Formula & Symmetry & System & Method & Work function [eV] \\
\hline
SnPb2SiCGe3 & Amm2 & (010) surface, 20.7 Å film & PBE & 4.4 \\